{"formula": "Zr-V-W compound Zr2VW", "sg": "R-3m", "xc": "GGA-PBEsol", "magnetic moment [Bohr magnetons per atom]": 0.0}
{"formula": "HgAgNaSiTe4", "sg": "I-4", "xc": "TASK", "me* [m0]": 0.17}
{"formula": "ordered Mg0.5Zn0.5PbBr4", "sg": "C2/m", "case": "under uniaxial strain of -4.5% in the [010] direction, other dimensions fixed", "xc": "r²SCAN+D3(BJ)", "energy difference ΔE with respect to the unstrained lattice [meV/atom]": 9.367, "uniaxial stress (tension positive) [GPa]": -2.310}
{"formula": "CsRb5Au2Br4", "sg": "C2/m", "case": "-1% biaxial strain in the (001) plane", "xc": "r²SCAN", "volume [Å³/atom]": 43}